Simulation summary

At the HSE06 level, rhombohedral AlZn₃ (R3̄m, rhombohedral) (remark: doubtful: it relaxed to a cell whose proportions differ from the given one's by over 8%) shows a formation energy of 0.04 eV per atom. According to LDA, hexagonal Ta₄NbVN₆ (P6̄, hexagonal) has a formation energy of -1.52 eV per atom. According to SCAN, monoclinic HfWMo₂Te₈ (C2, monoclinic) (remark: doubtful: it includes the strain energy of another functional's geometry) has a formation energy of -0.25 eV per atom. At the r2SCAN level, orthorhombic Cd₇S₄Se₃ (Imm2, orthorhombic) shows a formation energy of -0.79 eV per atom. According to r2SCAN, rhombohedral Be₂Zn₃Se₃Te₂ (R3m, rhombohedral) has a formation energy of -0.68 eV per atom. According to PET-OMat-S+D3(BJ) (machine-learned potential), monoclinic Mo₃SSe₄Te (Cm, monoclinic) has a formation energy of -0.66 eV per atom. At the PET-OMAD-S+D3(BJ) (machine-learned potential) level, orthorhombic In₃P₂As (C222, orthorhombic) shows a formation energy of -0.14 eV per atom. According to optB88-vdW, hexagonal Cu₂Ge (P6̄2m, hexagonal) has a formation energy of 0.12 eV per atom. According to optB88-vdW, rhombohedral TaV₂C₂ (R3̄m, rhombohedral) has a formation energy of -0.62 eV per atom. According to MS2, cubic Sc₂RuAl (Fm3̄m, cubic) has a formation energy of -0.52 eV per atom. At the PET-MAD-S 1.6 (machine-learned potential) level, Ta3Nb3Cd3Ag (Amm2) shows a formation energy of 0.12 eV per atom. According to rMS-RPBEl, CsZnTlF4 (I4mm) has a formation energy of -2.11 eV per atom.